DFT results

Mg5HfAg4 (#123), neutral Ag-site vacancy (V_{Ag}) (12-fold site), 40 atoms per supercell, pure elements as reference by DFT (PBEsol) → energy of formation 0.95 eV